DFT results

Ti(C₆H₆)₂(g) + 2 SiCl₄(g) + 4 H₂(g) → TiSi₂(s) + 2 C₆H₆(g) + 8 HCl(g) by ωB97M-V with measured sublimation enthalpies and rev-vdW-DF2's formation energy of the solid (remark: this method missed its lab check) → reaction enthalpy at 298 K 3.60 eV
reaction Rh(acac)3(g) + 24 O3(g) → Rh(s) + 15 CO2(g) + 21/2 H2(g) + 24 O2(g), acac: acetylacetonate by ωB97M-V with measured sublimation enthalpies (remark: this method missed its lab check) → reaction enthalpy at 298 K -94.03 eV
reaction MoCp(CO)2(NO)(g) → Mo(s) + 1/2 C2H4(g) + C2H2(g) + HCN(g) + 3 CO(g) by ωB97M-V with measured sublimation enthalpies (remark: this method missed its lab check) → reaction enthalpy at 298 K 2.21 eV
reaction Ir(MeCp)(cod)(g) + 14 (CH3)2NNH2(g) → Ir(s) + 14 CH3NCH2(g) + 14 HCN(g) + 47/2 H2(g), cod: 1,5-cyclooctadiene by CCSD(T) with measured sublimation enthalpies → reaction enthalpy at 298 K 17.04 eV
reaction Mo(N(CH3)2)4(g) + 4 SiH2I2(g) → MoSi2(s) + 2 SiI4(g) + 4 CH3NCH2(g) + 6 H2(g) by CCSD(T) with measured sublimation enthalpies and rev-vdW-DF2's formation energy of the solid → reaction enthalpy at 298 K 0.03 eV
reaction Ru(EtCp)2(g) + 1/2 [AlH(CH3)2]3(g) → RuAl(s) + 1/2 Al(CH3)3(g) + 2 cyclo[C(CHCH3)CHCHCHCH](g) + H2(g) + 3/2 CH4(g) by CCSD(T) with measured sublimation enthalpies and rev-vdW-DF2's formation energy of the solid → reaction enthalpy at 298 K 1.26 eV
reaction Ru(EtCp)(dmpd)(g) + 14 HCOOH(g) → Ru(s) + 28 CO(g) + 24 H2(g), dmpd: 2,4-dimethylpentadienyl by ωB97M(2) with measured sublimation enthalpies (remark: the same calculation in ωB97M-V missed its lab check) → reaction enthalpy at 298 K 22.37 eV
reaction Ti(N(CH3)2)3Cp(g) + 1/2 [AlI3]2(g) + 7/2 H2(g) → TiAl(s) + CpH(g) + 3 HN(CH3)2(g) + 3 HI(g) by ωB97M-V with measured sublimation enthalpies and rev-vdW-DF2's formation energy of the solid (remark: this method missed its lab check) → reaction enthalpy at 298 K 4.08 eV
reaction Co(EtCp)2(g) + Si2H6(g) → CoSi2(s) + 2 cyclo[C(CHCH3)CHCHCHCH](g) + 4 H2(g) by ωB97M(2) with measured sublimation enthalpies and rev-vdW-DF2's formation energy of the solid (remark: the same calculation in ωB97M-V missed its lab check) → reaction enthalpy at 298 K 1.37 eV
reaction 2 Ru(CO)5(g) + Si3H8(g) → Ru2Si3(s) + 10 CO(g) + 4 H2(g) by ωB97M(2) with measured sublimation enthalpies and rev-vdW-DF2's formation energy of the solid (remark: the same calculation in ωB97M-V missed its lab check) → reaction enthalpy at 298 K 0.72 eV
the reaction Ni(CH2CHCH2)Cp(g) + 6 SiH2I2(g) → NiSi2(s) + CpH(g) + 4 SiHI3(g) + CH3CHCH2(g) + 3 H2(g) by ωB97M(2) with measured sublimation enthalpies and rev-vdW-DF2's formation energy of the solid (remark: the same calculation in ωB97M-V missed its lab check) → reaction enthalpy at 298 K -1.00 eV
the reaction Co(CO)3(NO)(g) + Al(CH3)3(g) → CoAl(s) + HCN(g) + 4 CO(g) + 2 H2(g) + CH4(g) by ωB97M(2) with measured sublimation enthalpies and rev-vdW-DF2's formation energy of the solid (remark: the same calculation in ωB97M-V missed its lab check) → reaction enthalpy at 298 K 2.30 eV